DFT results

formula  symmetry  system  method  remark  ionization energy [eV]  experiment
CdSe  P42/mnm  (001) surface, 6.5 Å film  r²SCAN  -  5.8  CdSe (wurtzite, P63mc): ionisation energy 6.5 eV
monoclinic Pb₃Se₂Sn₂Te₃(100) surface  C2/m, No. 12  film thickness 6.4 Å  HSE06  -  4.7  -
SrSeO3  P21/m  (001) surface, 6.2 Å film  HSE06  -  6.5  -
orthorhombic CsF₃Na₂(010) surface  Immm, No. 71  film thickness 4.6 Å  HSE06  -  7.8  -
SiN2  Pa-3  (001) surface, 4.4 Å film  HSEsol  -  6.6  -
rhombohedral magnesium cyanamide (MgCN₂)  R-3m, No. 166  (11-20)-oriented surface, film thickness 9.8 Å  r²SCAN  -  5.6  -
tetragonal Pb₃S₄SeSn₂(100) surface  I4mm, No. 107  film thickness 6.2 Å  r²SCAN  doubtful: the cells may differ in a second way, such as a distortion that only some of them made, so their differences needn't come from the stated change  4.3  -
rhombohedral indium oxide (In₂O₃)  R-3, No. 148  (11-20)-oriented surface, film thickness 8.3 Å  HSE06  -  7.6  In2O3 (Ia-3): ionisation energy 8.15 eV
Ac₂At₂Sn  -  freestanding sheet  PBEsol  -  4.3  -
orthorhombic AcBr₂I(110) surface  Cmcm, No. 63  film thickness 8.9 Å  PBEsol  -  5.9  -
CsTlCu2Cl4  I222  (100) surface, 14.7 Å film  r2SCAN+D3(BJ)-ATM  -  5.6  -
orthorhombic sodium bifluoride (NaHF₂)  Pnnm, No. 58  (001)-oriented surface, film thickness 10.3 Å  HSE06  -  9.7  -
tetragonal N₂ScY(110) surface  I4₁/amd, No. 141  film thickness 16.6 Å  r2SCAN+D3(BJ)-ATM  -  3.1  -
SrCa5O6  C2/m  (010) surface, 5.1 Å film  PBEsol  -  3.3  -
Hf₄Se₈Te₂Zr  -  freestanding sheet  PBEsol  -  5.1  -
SnI2O6F2  -  Cl substituting for O (site 1 of 3) in a sheet, 1 in 18  HSE06  doubtful  6.9  -
monoclinic Ba₂Br₂HgO₂(010) surface  C2/m, No. 12  film thickness 10.6 Å  r²SCAN  -  5.2  -
monoclinic S₂SnSr(010) surface  P2₁/m, No. 11  film thickness 10.4 Å  HSE06  -  4.1  -
BiNbO4  I41/a  (001) surface, 8.4 Å film  HSE06  -  7.9  -
orthorhombic BrCs₂I₃Sn(100) surface  Immm, No. 71  film thickness 5.8 Å  r²SCAN  -  4.8  -
orthorhombic lead(II) oxide (PbO)  P2₁2₁2₁, No. 19  (100)-oriented surface, film thickness 7.9 Å  LDA  -  4.9  -
ZnAs2  P43212  (001) surface, 19.3 Å film  PBEsol  -  4.7  -
orthorhombic CdO₂Zn(010) surface  Cmc2₁, No. 36  film thickness 12.6 Å  r²SCAN  -  5.5  -
monoclinic Ag₂SiTe₃(010) surface  P2₁/c, No. 14  film thickness 3.6 Å  WC  -  5.3  -